{"compound": "Pca2_1 HfO2 (111) slab in vacuum (5 cation layers)", "system": "[001] polar axis, 1×2 in-plane cell, 1 OH⁻ per 90 Å² cell bound to the positive side, each balanced by one H⁺ bound to the negative side", "method": "r2SCAN+rVV10", "remark": "not checked against measurements; sensitive to the arrangement of H; the k-mesh can miss a band edge", "IP of the P+ surface [eV]": 5.80, "ionization energy of the negative polar surface [eV]": 6.71, "electron affinity E_vac − EC on the side with positive bound polarization charge [eV]": 2.05, "electron affinity of the negative polar surface [eV]": 2.96, "calculated energy gap (counting any surface states) [eV]": 3.75}
{"compound": "a-Ta2O5 (4.7 OH/nm²)", "system": "MoCl5 adsorbed on a full inhibitor layer of acetic acid (bound by AcOH + OH* → C2H3O2* + H2O; 3.9 per nm²), less one molecule per cell,, 1.27 nm² supercell", "method": "r2SCAN+rVV10", "remark": "one patch of a glass that a learned potential made; the slab has a lower form", "shortest adsorbate–surface Cl–Ta distance (Cl of the adsorbate, Ta of the surface) [Å]": 3.01, "shortest distance from the molecule's Mo to an inhibitor's O [Å]": 2.02, "vertical distance of the precursor's Mo above the undisturbed layer's highest heavy atom [Å]": -1.6, "Bader net charge of the adsorbate [e]": -0.20}
{"compound": "AlRu", "space_group": "Pm-3m", "system": "one H atom captured by the Ru monovacancy, hydrogen with 1 Ru in its first coordination shell", "method": "DFT (r2SCAN)", "lowest of the three local vibrational mode energies of H (host atoms fixed) [meV]": 76, "H vibrational energy ħω (middle of three modes, frozen host lattice) [meV]": 76, "ħω_max of the three H modes (fixed host) [meV]": 221}
{"compound": "In solute at the Σ9(221)[1-10] STGB in fcc Cu", "system": "1 solute atom per 0.77 nm²", "method": "DFT (r2SCAN)", "remark": "not checked against measurements", "free-surface segregation energy, ΔE_seg^FS, relative to substitutional solute in bulk Cu, for the lowest-energy site on either fracture surface (negative = segregation favored) [eV]": -1.28}